Q: What does Boltzmann equation in PET-MAD, on a structure that the potential relaxed and DFT didn't give for Sr4GaAl5WO16 [I-4] (temperature: 300)?
A: The mode-averaged relative phonon linewidth ⟨Γ/ω⟩ (MLFF + BTE, 300 K) is 16.45 %.

Q: What does Boltzmann equation in PET-MAD, on a structure that the potential relaxed and DFT didn't give for Cs3TaO4 [Pnma] (temperature: 300)?
A: The mode-averaged relative phonon linewidth ⟨Γ/ω⟩ (MLFF + BTE, 300 K) is 22.00 %.

Task: estimate the Boltzmann equation in PET-MAD, on a structure that the potential relaxed and DFT didn't result for cesium fluoride (CsF) [Fm-3m] (temperature: 300).
Answer: mode-averaged relative phonon linewidth ⟨Γ/ω⟩ (MLFF + BTE, 300 K) 18.81 %

Q: What does Boltzmann equation in PET-MAD, on a structure that the potential relaxed and DFT didn't give for Sr<sub>3</sub>Ag<sub>2</sub>Si<sub>2</sub>Te<sub>8</sub> [I-42d] (temperature: 300)?
A: The mode-averaged relative phonon linewidth ⟨Γ/ω⟩ (MLFF + BTE, 300 K) is 12.27 %.

Q: What does Boltzmann equation in PET-MAD, on a structure that the potential relaxed and DFT didn't give for AgAuInGaTe4 [I-4] (temperature: 300)?
A: The mode-averaged relative phonon linewidth ⟨Γ/ω⟩ (MLFF + BTE, 300 K) is 27.10 %.

Q: What does Boltzmann equation in PET-MAD, on a structure that the potential relaxed and DFT didn't give for Tl2AgLaTe3 [P63/mmc] (temperature: 300)?
A: The mode-averaged relative phonon linewidth ⟨Γ/ω⟩ (MLFF + BTE, 300 K) is 14.10 %.

Task: estimate the Boltzmann equation in PET-OMat, on a structure that the potential relaxed and DFT didn't result for RbFeO2 [P212121] (temperature: 300).
Answer: mode-averaged relative phonon linewidth ⟨Γ/ω⟩ (MLFF + BTE, 300 K) 8.20 %

Q: What does Boltzmann equation in PET-MAD, on a structure that the potential relaxed and DFT didn't give for Al<sub>9</sub>Ga<sub>2</sub>Ir<sub>4</sub> [R3] (temperature: 300)?
A: The mode-averaged relative phonon linewidth ⟨Γ/ω⟩ (MLFF + BTE, 300 K) is 25.20 %.

Q: What does Boltzmann equation in PET-MAD, on a structure that the potential relaxed and DFT didn't give for PdSi12As6 [R-3] (temperature: 300)?
A: The mode-averaged relative phonon linewidth ⟨Γ/ω⟩ (MLFF + BTE, 300 K) is 10.32 %.

Q: What does Boltzmann equation in PET-MAD, on a structure that the potential relaxed and DFT didn't give for cesium tetrabromogallate (CsGaBr<sub>4</sub>) [Pna2<sub>1</sub>] (temperature: 300)?
A: The mode-averaged relative phonon linewidth ⟨Γ/ω⟩ (MLFF + BTE, 300 K) is 32.27 %.

Q: What does Boltzmann equation in PET-MAD, on a structure that the potential relaxed and DFT didn't give for In<sub>7</sub>Tl<sub>6</sub>RbS<sub>14</sub> [R-3] (temperature: 300)?
A: The mode-averaged relative phonon linewidth ⟨Γ/ω⟩ (MLFF + BTE, 300 K) is 8.52 %.

Task: estimate the Boltzmann equation in PET-MAD, on a structure that the potential relaxed and DFT didn't result for InNa<sub>5</sub>Se<sub>4</sub> [Pbca] (temperature: 300).
Answer: mode-averaged relative phonon linewidth ⟨Γ/ω⟩ (MLFF + BTE, 300 K) 12.51 %

Task: estimate the Boltzmann equation in PET-OMat, on a structure that the potential relaxed and DFT didn't result for NiNaKO<sub>2</sub> [P4/nmm] (temperature: 300).
Answer: mode-averaged relative phonon linewidth ⟨Γ/ω⟩ (MLFF + BTE, 300 K) 9.31 %

Q: What does Boltzmann equation in PET-MAD, on a structure that the potential relaxed and DFT didn't give for Cu2S [P43212] (temperature: 300)?
A: The mode-averaged relative phonon linewidth ⟨Γ/ω⟩ (MLFF + BTE, 300 K) is 6.34 %.

Q: What does Boltzmann equation in PET-MAD, on a structure that the potential relaxed and DFT didn't give for WBa<sub>2</sub>O<sub>6</sub> [P2<sub>1</sub>/c] (temperature: 300)?
A: The mode-averaged relative phonon linewidth ⟨Γ/ω⟩ (MLFF + BTE, 300 K) is 9.80 %.

Q: What does Boltzmann equation in PET-MAD, on a structure that the potential relaxed and DFT didn't give for BaTl<sub>4</sub>Te<sub>3</sub> [P4/ncc] (temperature: 300)?
A: The mode-averaged relative phonon linewidth ⟨Γ/ω⟩ (MLFF + BTE, 300 K) is 7.04 %.